DFT results

mBEEF predicts that KLi₂SbSe₂S₂ [Fmm2, #42] has a volume of 26.2 Å³ per atom.
DFT (PBEsol) gives KLuTe2 [R-3m] a volume of 33.2 Å³ per atom.
SevenNet-l3i5 (machine-learned potential) predicts that Fe8SbAs3 [I4mm] (remark: doubtful: it relaxed to a cell whose proportions differ from the given one's by over 8%) has a volume of 13.3 Å³ per atom.
GFN1-xTB (tight binding) predicts that 3R-MoSe₂ [R3m, #160] (-0.8% axial strain in the [0001] direction) (remark: doubtful: it relaxed to a cell whose proportions differ from the given one's by over 8%) has a volume of 20.0 Å³ per atom.
PET-OMAD-S (machine-learned potential) gives Li2RhIn [F-43m] a volume of 15.1 Å³ per atom.
r²SCAN+SOC predicts that BaAg₂Si₂ [I4/mmm, #139] (-2% biaxial strain parallel to (110)) has a volume of 21.3 Å³ per atom.
DFT (r2SCAN) gives TlAsF₆ [R3̄, #148] (+1.5% biaxial strain parallel to (112̄0)) a volume of 15.5 Å³ per atom.
rVV10 gives Sn₄S₇Te [Pm, #6] a volume of 25.0 Å³ per atom.
PET-OMAD-S (machine-learned potential) predicts that Ga2AsSb [P3m1] (at 8 GPa) has a volume of 22.8 Å³ per atom.
PET-OMAD-S+D3(BJ) (machine-learned potential) predicts that Ga₄AlAs₃Sb₂ [R3m, #160] (+1.2% biaxial strain parallel to (101̄0)) has a volume of 24.5 Å³ per atom.
DFT (r2SCAN) predicts that SiGe₃O₈ [P4̄, #81] (-2.4% biaxial strain parallel to (001)) has a volume of 15.1 Å³ per atom.
DFT (PBEsol) gives Sn₃As₄ [I4̄3d, #220] a volume of 26.4 Å³ per atom.
optB88-vdW gives RuRhAl₂ [Fm3̄m, #225] a volume of 13.6 Å³ per atom.
WC gives Pt3CuAl2 [P3m1] a volume of 14.6 Å³ per atom.
DFT (PBEsol) gives CaGe₂Ir₂ [I4/mmm, #139] a volume of 18.3 Å³ per atom.
BLYP predicts that MgPd₄Zn₂Ga [P4/mmm, #123] has a volume of 15.7 Å³ per atom.
AM05 gives VAl₂W₃ [P4/mmm, #123] a volume of 14.7 Å³ per atom.
DFT (PBEsol) predicts that Zn₄S₂SeTe [Amm2, #38] has a volume of 22.0 Å³ per atom.
MACE-MPA-0 (machine-learned potential) gives NaFePb₂O₆ [R3, #146] a volume of 13.5 Å³ per atom.
DFT (PBEsol) gives MgZnPb2As4 [I-4] a volume of 27.6 Å³ per atom.
DFT (PBEsol) predicts that MnFe₂Ni [R3̄m, #166] (remark: doubtful) has a volume of 10.3 Å³ per atom.
DFT (r2SCAN) gives In₃Ga₃P₅Bi [Cm, #8] a volume of 24.7 Å³ per atom.
HISS predicts that CSi₃ [Cm, #8] has a volume of 14.3 Å³ per atom.
r²SCAN+D4 predicts that BiSO [I4/mmm, #139] has a volume of 18.7 Å³ per atom.